Simulation summary

Co on the Ni site at the coincidence interface between NiAl(110) and O-terminated α-quartz SiO2(0001), Γ = 1/1.74 atoms/nm², 15:8 interface supercell, twisted by 30°, SiO2 lattice strained 2.9% and 0.8% by GGA-PBEsol (remark: not checked against measurements; an idealized interface, with no sites tried inside the SiO2; the partner has distorted) -> min E_seg vs. substitutional solute in bulk NiAl (E_seg < 0: segregation favored) 0.18 eV
copper substituting for nickel at the coincidence interface of NiAl(110) with two graphene layers, one solute atom in 1.04 nm², cells matched 9:20 at the surfaces, in-plane twist 30°, graphene strains 0.8% and -1.2% by RPBE+D4 (remark: not checked against measurements; an idealized interface, with no sites tried inside the graphene) -> min E_seg vs. substitutional solute in bulk NiAl (E_seg < 0: segregation favored) -0.31 eV